K$_2$VBr$_4$Cl$_2$ in C2/m by r2SCAN+U+rVV10 → effective mass of electrons 2.90 mₑ
NaWSbO6 in Imma by r²SCAN → effective mass of electrons 2.20 mₑ
Rb2PdI4 in No. 123 by r2SCAN+rVV10 → effective mass of electrons 0.66 mₑ
FeGeSi$_{30}$ in P1 by r²SCAN → effective mass of electrons 1.10 mₑ
SrBe$_2$H$_6$ in C2/m by r²SCAN → effective mass of electrons 0.46 mₑ
CsAgZrS$_3$ in P2$_1$/m by r2SCAN+rVV10 → effective mass of electrons 0.97 mₑ
FrGdS$_4$ in P4/nbm by r2SCAN+rVV10 → effective mass of electrons 0.70 mₑ
Sr2Sb in P4/nmm by r2SCAN+rVV10 → effective mass of electrons 0.65 mₑ